Calculated properties

In the lab, Na2Cu4S3 (Ag4K2S3 type, C2/m) shows a density of 4.45 g/cm³ (single crystal, directly measured density).
Q: What does r²SCAN+rVV10 give for Na2Cu4S3 (#162)?
A: The density is 4.18 g/cm³, the energy above competing phases is 139 meV/atom and the cohesive energy is 3.61 eV/atom.

Q: What does HSE give for Na2ZnH4 (#31)?
A: The calculated least direct gap is 5.18 eV.

Task: estimate the RPBE against the same mixture result for Sr4Lu6O13 (#11) (compare: mixture).
Answer: energy in RPBE above the mixture of its competing phases 21 meV per atom

Task: estimate the r²SCAN result for ZnPd2O4 (#141).
Answer: largest atomic moment 0.52 μB, magnetisation 0.00 T and lead of parallel spins over the best other order -8 meV per magnetic atom

Q: What does r²SCAN give for NbCoH3 (Cmcm)?
A: The formation energy is -0.13 eV/atom.

Task: estimate the PBEsol, on the structure from r²SCAN+D4, of the electrons alone result for BiCl3 (#62).
Answer: refractive index in PBEsol 2.227 and birefringence in PBEsol 0.194

Q: What does r²SCAN+rVV10 give for Ge2As2Se5 (P-3m1)?
A: The density is 5.65 g/cm³, the energy above competing phases is 97 meV/atom and the cohesive energy is 3.21 eV/atom.

Q: What does r²SCAN give for GdRuB4 (Cmmm)?
A: The largest atomic moment is 6.94 μB, the magnetisation is 0.00 T, the size of the spin polarisation at Fermi level is 0.0 % and the lead of parallel spins over the best other order is -1 meV per magnetic atom.

Measurements on CrF3 (rhombohedral VF3 type, R-3c) find an ordered moment of 3 μB (for Cr, neutron diffraction).
Task: estimate the r²SCAN+U result for CrF3 (Cmcm).
Answer: largest atomic moment 2.40 μB, magnetisation 0.00 T and lead of parallel spins over the best other order -11 meV per magnetic atom

Q: What does HSE give for CuSbCl6 (R3)?
A: The calculated least direct gap is 1.57 eV.

Q: What does GGA-PBE give for Ca2ReN3 (#36)?
A: The net magnetic moment is 0.00 μB/atom.

Q: What does r²SCAN give for CsLi2P (#59)?
A: The volume is 25.2 Å³/atom.